| formula | system | method | remark | segregation energy at the most stable site, relative to the most stable site in bulk Ru (negative = bound) [eV] |
|---|---|---|---|---|
| Mo impurity at the hcp Ru (20-21)[1-210] symmetric tilt GB | 1.39 solute atoms/nm² | RPBE | the same calculation in r2SCAN missed its lab check | -0.19 |